crystal, symmetry, functional, Cl 3p orbital occupancy per atom, centroid of the occupied Cl 3p PDOS (E_VBM = 0) [eV], F 2p orbital occupancy per atom, centroid of the occupied F 2p PDOS (E_VBM = 0) [eV]
monoclinic Cs2PuCl4F2, "C2/m, monoclinic", r²SCAN+U, 5.5, -1.23, 5.5, -3.25